marokite (CaMn2O4), ion: Cu, by: interstitial, directions: 1 / a learned potential (on structures that it relaxed and DFT didn't) / copper interstitial migration energy along the most favorable pathway (machine-learning potential) 1.782 eV
TiGeO4 (Cmmm, orthorhombic), ion: Cu, by: interstitial, directions: 1 / a learned potential (on structures that it relaxed and DFT didn't) / copper interstitial migration energy along the most favorable pathway (machine-learning potential) 0.194 eV
Ga3AlN4 (Pm, monoclinic), ion: Cu, by: interstitial, directions: 1 / a learned potential (on structures that it relaxed and DFT didn't) / copper interstitial migration energy along the most favorable pathway (machine-learning potential) 0.954 eV
LaFeTeO6 (P-31c, trigonal), ion: Cu, by: interstitial, directions: 1 / a learned potential (on structures that it relaxed and DFT didn't) / copper interstitial migration energy along the most favorable pathway (machine-learning potential) 0.152 eV